α-cristobalite SiO$_2$(101) surface with 4.9 single silanol groups per nm², band of the Si-O stretch of OH bonded to Si (mixed with the bend of OH bonded to Si; motion of the slab's own bonds; the lower in wavenumber of 2 such; 3 modes per cell) at the reacting site before the step O-SiMe3* + [AlMe2(OiPr)]2 → O-Al2Me3(OiPr)2* + SiMe4 (earlier: SiMe3(NMe2) binds at O-H and loses NMe2 as HNMe2), slab model with a cell area of 1.6 nm² / r2SCAN+rVV10 (remark: such values missed their lab check in r2SCAN+rVV10) / harmonic wavenumber (intensity-weighted mean) 910 cm-1 / harmonic wavenumber with D in place of H 768 cm-1
alpha-aluminum(III) oxide, complex of a C-on-Al substitution and a Mg-on-Al substitution (C$_\text{Al}$–Mg$_\text{Al}$), charge -1, C1 symmetry, local vibrational mode: the 2nd highest of 2 / r2SCAN meta-GGA (remark: its lab check passed, but had no case like this) / harmonic wavenumber 1032 cm-1 / harmonic wavenumber (¹³C in place of ¹²C at the defect's C) 1005 cm-1